DFT results

Formula  Symmetry  System  Method  Remark  Result
BaAgSn  P4/nmm  (100) surface, 7.3 Å film  BEEF-vdW  -  vacuum work function 3.13 eV
Nb2NiS6  C2/m  Nb_i^{×} defect, 27-atom simulation cell, with respect to the elemental phases  r²SCAN+rVV10  -  E_form -1.13 eV
Ta2CuO6  Imm2  -  DFT (PBEsol)  without LO-TO splitting  highest optical phonon frequency at Γ 907 cm⁻¹
Sc6Zn5Sn  -  (010) film, about 7 Å thick ({110} on the underlying cubic axes)  DFT (r2SCAN)  -  vacuum work function 3.86 eV
IrAsTe  P213  (001) surface, 6.2 Å film  DFT (r2SCAN)  -  E_vac − E_CBM 4.50 eV
(010) HgPb2S2I2 surface  C2/m  4.4 Å slab  HISS  -  ionization energy 6.65 eV
HgCu2I4  P-42m  Ga_Hg defect, 1-in-4 replacement  DFT (PBEsol)  -  energy of substitution 0.21 eV
beta-HgS  F-43m  V substituting for Hg, 1 in 27  DFT (PBEsol)  doubtful: the moment doesn't fit the electron count, so bands are partly filled on this k-mesh  net spin magnetic moment per cell 2.25 μB; largest atomic spin magnetic moment 1.653 μB
Ta3CSe3  R-3  2D form, 2 ML  DFT (r2SCAN)  -  vacuum work function 4.72 eV
(100) Sc5GeSe5 surface  C2/m  17.1 Å slab  hybrid DFT (HSE06)  -  theoretical Eg 0.00 eV
AlNi3La2Ge4  C222  In_Ge defect (site 1 of 3), 1-in-12 replacement  DFT (r2SCAN)  -  energy of substitution 0.75 eV
(11-20) FeRuSrO6 surface  P312  5.0 Å slab  DFT (r2SCAN)  -  largest atomic spin magnetic moment 2.915 μB
PbPdTh  F-43m  V_Th^{×} defect, 24-atom simulation cell, with respect to the elemental phases  optB88-vdW  doubtful  E_form 4.21 eV
(11-20) Sc3GeS2 surface  P-3m1  5.6 Å slab  HSE12+SOC  doubtful: it includes the strain energy of another functional's geometry  E_surf 1.32 J/m^2
CoNbGe2  P4/nmm  -  MACE-MPA-0 (machine-learned potential)  without LO-TO splitting  highest optical phonon frequency at Γ 278 cm⁻¹
V2Te3  R-3c  Te_V^{×} defect, supercell size: 30 atoms, chemical potential limit: Te-rich  DFT (r2SCAN)  doubtful  E_form 1.49 eV